* Cs2PdC2 [No. 164], temperature: 600, bands: hse06, carriers: electrons, doping: 19: strained cells' levels (r2SCAN, without spin-orbit coupling) electron DP constant 1.8 eV